Calculated properties

r2SCAN gives the (11-21) surface of MnBe2 [P63/mmc] a work function Φ of 4.5 eV.

r2SCAN predicts that Mn₂V₃O₈ [P6₃mc, No. 186] has a bulk modulus of 148 GPa.

r2SCAN+rVV10 gives Bi3AlS6 [Cmc21] a bulk modulus of 61 GPa.

HSE06 gives LuBiS₃ [R3c, No. 161] a theoretical smallest valence-to-conduction band separation at the same k-point of 2.66 eV and a theoretical band gap including spin-orbit coupling of 1.57 eV.

PBEsol gives Sc₂RuSi₂ [C2/m, No. 12] an atomic volume of 17 Å³ per atom.

BEEF-vdW, on RPBE's structures gives the Y₂Ni₅Cu₅(001) surface [Pmmm, No. 47] an OH adsorption energy (BEEF-vdW) of -2.07 eV, a ΔE_ads of Cl* (DFT, BEEF-vdW) of -2.62 eV and a BEEF-vdW adsorption energy of Cl relative to that of OH of -0.55 eV.

r2SCAN+rVV10 predicts that BaSn₂P₂ [P4₂mc, No. 105] has a rigidity modulus of 20 GPa and a Young modulus of 52 GPa.

a search for surface states (r2SCAN, from the crystal's gap and with no slab) predicts that tetragonal tungsten bronze Ba₃Ta₅O₁₅ (remark: with no slab calculated) has a surface band gap (semilocal DFT) of 0.00 eV.

r2SCAN predicts that FeCoGe₄ [P4/nmm, No. 129] has a D_calc of 7.09 g/cm^3 and a cohesive energy E_c of 3.85 eV/atom.

r2SCAN gives the (10-13) surface of HfTiInN [P-3m1] a work function Φ of 4.0 eV.

HSE06 predicts that Ti₂ON₂ [P1, No. 1] has an atomic volume of 10 Å³ per atom.

G0W0 with spin-orbit coupling predicts that ZnIn4P4S [R3m] has a theoretical band gap of 1.4 eV.